{"formula": "neutral Al atom interacting with a neutral Cr atom in vacuum", "case": "lowest electronic state found, the interaction energy over the bare nuclei's repulsion", "xc": "scalar-relativistic r2SCAN", "remark": "not checked against measurements", "screening function of the repulsive pair potential at 1 Å": 0.0144, "screening function of the repulsive pair potential at 1.1 Å": 0.00995, "screening function of the repulsive pair potential at 1.2 Å": 0.00699, "screening function of the repulsive pair potential at 1.3 Å": 0.00498, "screening function of the repulsive pair potential at 1.4 Å": 0.00359, "screening function of the repulsive pair potential at 1.5 Å": 0.00260}
{"formula": "neutral C atom interacting with a neutral As atom in vacuum", "case": "lowest electronic state found, the interaction energy over the bare nuclei's repulsion", "xc": "scalar-relativistic r2SCAN", "remark": "not checked against measurements", "screening function of the repulsive pair potential at 0.4 Å": 0.114, "screening function of the repulsive pair potential at 0.45 Å": 0.0912, "screening function of the repulsive pair potential at 0.5 Å": 0.0734, "screening function of the repulsive pair potential at 0.6 Å": 0.0492, "screening function of the repulsive pair potential at 0.7 Å": 0.0342, "screening function of the repulsive pair potential at 0.8 Å": 0.0241}
{"formula": "an isolated pair of neutral He and In atoms", "case": "lowest electronic state found, the interaction energy over the bare nuclei's repulsion", "xc": "scalar-relativistic r2SCAN", "remark": "not checked against measurements", "screening function of the repulsive pair potential at 1.3 Å": 0.00621, "screening function of the repulsive pair potential at 1.4 Å": 0.00459, "screening function of the repulsive pair potential at 1.5 Å": 0.00342, "screening function of the repulsive pair potential at 1.6 Å": 0.00258, "screening function of the repulsive pair potential at 1.8 Å": 0.00149, "screening function of the repulsive pair potential at 2 Å": 0.000876}
{"formula": "an isolated pair of neutral Zn and Ga atoms", "case": "lowest electronic state found, the interaction energy over the bare nuclei's repulsion", "xc": "scalar-relativistic r2SCAN", "remark": "not checked against measurements", "screening function of the repulsive pair potential at 1.2 Å": 0.00346, "screening function of the repulsive pair potential at 1.3 Å": 0.00239, "screening function of the repulsive pair potential at 1.4 Å": 0.00168, "screening function of the repulsive pair potential at 1.5 Å": 0.00117, "screening function of the repulsive pair potential at 1.6 Å": 0.000795, "screening function of the repulsive pair potential at 1.8 Å": 0.000334}